DFT results

## monoclinic Ga7BN8 [Cm, No. 8], (010) facet, N-terminated, with Ga4N2 beneath, from the bulk band edges
HSE06 results
ionization energy: 6.10 eV

## Gd3Y13O24 [C2], (110) surface, ending in Y over GdY2O6, from the bulk band edges
HSE06 results
ionization energy: 5.69 eV

## rhombohedral ScAlCO [R-3m, No. 166], (01-12) facet, Al-terminated, with O beneath, from the bulk band edges
HSE06 results
ionization energy: 3.54 eV

## triclinic Ge8Se7S [P-1, No. 2], (1-12) facet, terminated by 4 Se, with Se3S beneath, from the bulk band edges
HSE06 results
ionization energy: 5.43 eV